Task: estimate the r²SCAN+rVV10 result for rhombohedral CdGa4Bi4S in R3m, #160.
Answer: mean Bader basin volume (Cd) 24.7 Å³, mean Bader basin volume (Ga) 22.0 Å³, mean Bader basin volume (Bi) 39.5 Å³ and mean Bader basin volume (S) 31.2 Å³

Task: estimate the r2SCAN result for triclinic MnTi5Se10 in P-1, #2.
Answer: elastic constant (C44) 31.1 GPa, elastic constant (C55) 40.8 GPa, elastic constant (C66) 29.2 GPa, elastic constant (C14) 2.4 GPa, elastic constant (C15) -1.8 GPa and elastic constant (C16) 3.2 GPa